| compound | case | theory | Hirshfeld charge q(Sc) [e] | Hirshfeld atomic spin population of scandium |
|---|---|---|---|---|
| gaseous Sc(vinyl)3⁻ | doublet, rearranged, anion of: trivinylscandium | ωB97X-D3(BJ) | 0.25 | 0.89 |